Crystal & Space group & Method & Result \\
\hline
RhI₂Br & #12 & r2SCAN+rVV10 & average Bader charge of Rh 0.42 e; average Bader charge of I -0.05 e; average Bader charge of Br -0.33 e \\
MgPdAs & #216 & r²SCAN & average Bader charge of Mg 1.62 e; average Bader charge of Pd -0.99 e; average Bader charge of As -0.63 e \\
Rb₂CoPdO₄ & #38 & r2SCAN+U & average Bader charge of Rb 0.87 e; average Bader charge of Co 1.50 e; average Bader charge of Pd 0.84 e; average Bader charge of O -1.02 e \\
NH4VO2(SO4)·3H2O & P21 & r2SCAN+rVV10 & average Bader charge of N -1.16 e; average Bader charge of H 0.58 e; average Bader charge of V 2.30 e; average Bader charge of S 4.08 e; average Bader charge of O -1.23 e \\
Ba₂Sr₂As₂O & #139 & r2SCAN+rVV10 & average Bader charge of Ba 1.33 e; average Bader charge of Sr 1.41 e; average Bader charge of As -1.98 e; average Bader charge of O -1.52 e \\
La8RhIn3 & P63mc & r²SCAN & average Bader charge of La 0.95 e; average Bader charge of Rh -2.16 e; average Bader charge of In -1.82 e \\
Ba₂SrYSe₄ & #10 & r2SCAN+rVV10 & average Bader charge of Ba 1.32 e; average Bader charge of Sr 1.46 e; average Bader charge of Y 1.88 e; average Bader charge of Se -1.50 e \\
MgCrPuO₆ & #163 & r2SCAN+U & average Bader charge of Mg 1.76 e; average Bader charge of Cr 1.98 e; average Bader charge of Pu 2.78 e; average Bader charge of O -1.09 e \\
La₂Ru₃RhGe₄ & #115 & r²SCAN & average Bader charge of La 1.60 e; average Bader charge of Ru -0.58 e; average Bader charge of Rh -0.69 e; average Bader charge of Ge -0.19 e \\
C₈H₂O₃Br₂ & #2 & r2SCAN+rVV10 & average Bader charge of C 0.39 e; average Bader charge of H 0.16 e; average Bader charge of O -1.17 e; average Bader charge of Br 0.01 e \\
ZrMn3B2 & P6/mmm & r²SCAN & average Bader charge of Zr 1.57 e; average Bader charge of Mn 0.17 e; average Bader charge of B -1.04 e \\
NiNb₂Te₂O₁₀ & #2 & r2SCAN+U & average Bader charge of Ni 1.42 e; average Bader charge of Nb 2.83 e; average Bader charge of Te 2.47 e; average Bader charge of O -1.20 e \\